Simulation summary

* TlPbSCl (space group P3m1): r2SCAN+rVV10 m_h* (ab plane) 0.77 m0, hole effective mass along the c axis 0.26 m0
* CaHf₂P₃ (calcium hafnium phosphide) (space group P3̄m1): DFT (r2SCAN) Ca 3d PDOS at E_F (states/eV/Ca atom) 0.085, Hf 5d PDOS at E_F (states/eV/Hf atom) 0.45, P 3p PDOS at E_F (states/eV/P atom) 0.10
* intermetallic Ba₃Ga₂Sn₇ (space group P2/m): DFT (r2SCAN) hyperbolic bandwidth 0.00 eV, mean imaginary dielectric constant ε₂ due to interband transitions at wavelengths of 800 to 2500 nm 40
* SrAu4Ga2Sn (space group R-3m): DFT (r2SCAN) V/N 21.7 A^3/atom
* NiAs-type CrTe (space group P6₃/mmc): DFT (r2SCAN) spectral reflectance R(λ) at 450 nm 21 %, spectral reflectance R(λ) at 550 nm 19 %, spectral reflectance R(λ) at 633 nm 24 %, spectral reflectance R(λ) at 650 nm 27 %
* intermetallic SrRh (space group Pnma): DFT (r2SCAN) product of resistivity and electron mean free path along the least favourable axis 120 ×10⁻¹⁶ Ω m²
* Sc4MnAl3 (space group Pmmm): DFT (r2SCAN) incompressibility 77 GPa
* CuS2O5 (space group C2/c): r2SCAN+rVV10 3d orbital population per Cu atom (occupied states) 9.3, copper 3d band centre (filled states only, valence band top at zero) -2.09 eV, 3p orbital population per S atom (occupied states) 2.0, sulfur 3p band centre (filled states only, valence band top at zero) -5.89 eV, 2p orbital population per O atom (occupied states) 4.7, oxygen 2p band centre (filled states only, valence band top at zero) -4.48 eV
* intermetallic Ta₃Au (space group P4/mmm): DFT (r2SCAN) ε″ (interband, 3 eV) 15, ε″ (interband, 5 eV) 13
* C₁₄H₁₆O₃ (space group P2₁/m): r2SCAN+rVV10 electron m* (∥ b) 7.3 m0, electron effective mass m_e* at 26° from a 14 m0, effective mass m_n* for electrons 7° away from [101] 22 m0
* Ti₄Rh₇Si₆ (titanium rhodium silicide) (space group Im3̄m): DFT (r2SCAN) titanium electric field gradient (V_zz) 9.03 ×10²¹ V/m², Ti-site field-gradient asymmetry parameter 0.00, magnitude of the Ti quadrupole coupling constant 53.9 MHz, highest ν_NQR(Ti) 11.6 MHz, silicon electric field gradient (V_zz) 0.73 ×10²¹ V/m², Si-site field-gradient asymmetry parameter 0.00
* Cs₂CdNp₂S₆ (cesium cadmium neptunium sulfide) (space group C2/m): r2SCAN+rVV10 net magnetic moment μ 0.00 Bohr magnetons per atom